DFT results

With r2SCAN+rVV10, we obtain for AlSi4C4N (R3m, No. 160) a formation energy of -0.57 eV per atom.